## Hf3ZrS5Se3 (space group Pm)
DFT (LDA) results
hole effective mass (harmonic mean over directions): 0.273 m0

## BSb (space group F-43m, No. 216)
WC results
conduction-band effective mass: 0.31 m0

## Mn2CoGaN (space group P4/mmm), +4.5% shear strain between [100] and [001]
DFT-PBE results
net magnetic moment μ: 0.57 μB per atom

## Cd2SSe (space group Pmn21, No. 31), cell parameters taken from Sn2SSe
r2SCAN+rVV10 results
remark: without LO-TO splitting
maximum zone-center phonon frequency (no LO-TO splitting): 244 1/cm

## GeSb2S4, sheet, +2.4% uniaxial strain in its plane, at right angles to a shortest lattice vector, other dimensions held
rev-vdW-DF2 results
remark: doubtful
work function Φ: 5.35 eV

## FeAg (space group R-3m, No. 166)
MACE-MPA-0 (machine-learned potential) results
formation energy per atom: 0.41 eV per atom

## Zr3PtS8 (space group R-3m, No. 166), biaxial ε∥ = -3%, (11-20) plane
DFT-PBE results
calculated electronic band gap: 0.28 eV

## BaSrRu2O6 (space group Imm2)
DFT-PBE results
maximum first-shell Sr–neighbour separation r_max: 3.150 Å

## LuScO2Br2 (space group P4mm, No. 99), biaxial ε∥ = -3.6%, (001) plane
SevenNet-l3i5+D3(BJ) (machine-learned potential) results
volume: 17.9 Å³ per atom

## TaSi2C3 (space group P3m1, No. 156)
rev-vdW-DF2 results
crystal density: 6.726 g cm⁻³
mean nearest-neighbour distance: 1.870 Å
a-axis length: 2.866 Å
c-axis lattice parameter: 9.481 Å
mean radius of the first coordination shell around the tantalum site: 2.203 Å

## MgPbS2 (space group Pmmn, No. 59), uniaxial strain ∥ [100]: -1%
DFT-PBEsol results
remark: without LO-TO splitting
maximum zone-center phonon frequency (no LO-TO splitting): 276 1/cm

## Ba4PbTi5O15 (space group P4/mmm, No. 123)
DFT-PBE results
a-axis length: 4.010 Å
c-axis lattice parameter: 20.04 Å
crystal density: 6.369 g cm⁻³
mean nearest-neighbour distance: 2.166 Å
shortest Ba nearest-neighbour distance: 2.836 Å
maximum first-shell Ba–neighbour separation r_max: 2.843 Å